First-principles data

compound & space group & system & theory & remark & surface energy [J/m2] & experiment \\
\hline
CoPtGe2 & Pmn2_1 & (100) surface, thickness t = 5.4 Å & MACE-MPA-0 (machine-learned potential) & - & 1.38 & - \\
Ta2NbC3 & I4/mmm & (110) surface, 6.7 Å film & PET-OMat-S (machine-learned potential) & - & 1.21 & - \\
Al3P2As & Imm2 & (010) surface, thickness t = 11.7 Å & CHGNet 0.3.0 (machine-learned potential) & - & 0.52 & - \\
HfTiN & Pmn2_1 & (100) surface, thickness t = 7.9 Å & PET-OMAD-S (machine-learned potential) & - & 2.42 & - \\
rutile SnO2 & - & (100) surface, thickness t = 9.7 Å & SevenNet-l3i5 (machine-learned potential) & - & 1.09 & - \\
AgCu2 & P-3m1 & (10-10) surface, thickness t = 4.7 Å & EAM (force field) & - & 1.20 & - \\
Cd2Mn3Te5 & R3m & (11-20) surface, thickness t = 4.5 Å & PET-OMat-S (machine-learned potential) & not the ground state & 0.23 & - \\
D022 NbPd3 & - & (100) surface, thickness t = 3.9 Å & DFT (r2SCAN) & doubtful: it includes the strain energy of another functional's geometry & 2.15 & - \\
CsAuBr3 perovskite & I4/mmm & (100) surface, thickness t = 11.9 Å & DFT-PBE & - & 0.08 & - \\
PdSeS & Pca21 & (010) surface, 5.9 Å film & rev-vdW-DF2 & doubtful: it includes the strain energy of another functional's geometry & 0.56 & - \\
PdNiSi2 & Pmn2_1 & (100) surface, thickness t = 10.2 Å & MACE-MPA-0 (machine-learned potential) & - & 1.54 & - \\
ordered In0.75Ga0.25P & R3m & (11-20) surface, thickness t = 8.2 Å & PBE+D3 & doubtful: it includes the strain energy of another functional's geometry & 0.77 & - \\
ScMo2Ga4 & I4/mmm & (101) surface, thickness t = 4.1 Å & DFT-PBEsol & - & 1.47 & - \\
TiNbCu2 & P2/m & (100) surface, 9.6 Å film & PW91 & doubtful: it includes the strain energy of another functional's geometry & 2.08 & - \\
anatase-type ZrO2 & - & (110) surface, thickness t = 5.6 Å & RPBE & doubtful: it includes the strain energy of another functional's geometry & 1.14 & ZrO2 (monoclinic, P21/c): mean surface energy = 1.9 J/m² (surface enthalpy, derived from experimental data) \\
In2GaP3 & I-4m2 & (100) surface, thickness t = 6.1 Å & RPBE & doubtful: it includes the strain energy of another functional's geometry & 0.55 & - \\
CoNiGeSi & Pmc2_1 & (010) surface, thickness t = 11.6 Å & DFT-PBEsol & - & 2.22 & - \\
CsGaS2-mC16 & C2/c & (001) surface, 8.3 Å film & PBE+D3(BJ) & doubtful: it includes the strain energy of another functional's geometry & 0.48 & - \\
NbP & P-6m2 & (11-20) surface, 9.9 Å film & DFT (LDA) & doubtful: it includes the strain energy of another functional's geometry & 2.74 & - \\
PtAu3 & C2/m & (010) surface, 8.5 Å film & DFT-PBE & doubtful: it includes the strain energy of another functional's geometry & 1.09 & - \\
Cs2O & R-3m & (11-20) surface, thickness t = 6.4 Å & PBE+D3(BJ) & doubtful: it includes the strain energy of another functional's geometry & 0.25 & - \\
α-ZrSi & Pnma & (001) surface, thickness t = 7.9 Å & DFT (r2SCAN) & - & 2.39 & - \\
chalcopyrite CuInSe2 & I-42d & (110) surface, 6.2 Å film & AM05 & doubtful: it includes the strain energy of another functional's geometry & 0.36 & - \\
BaAg2S2 & P-3m1 & (11-20) surface, thickness t = 8.8 Å & SevenNet-0 (machine-learned potential) & - & 0.38 & - \\